DFT results

C at the coincidence interface of Al(111) with Al2-terminated α-Al2O3(0001), lowest-energy site, one solute atom per 0.83 nm², 3:1 surface unit cell match, twist angle 30°, Al2O3 strain 2.8% and 2.8% / r2SCAN (remark: an idealized interface, with no sites tried inside the Al2O3; the interface's composition is only metastable; a lower, rearranged form isn't counted) / nearest Al neighbor distance of the C solute 1.85 angstrom / Bader partial charge of the C impurity atom -2.95 e / volume of the Voronoi polyhedron around the C solute 11.4 Å³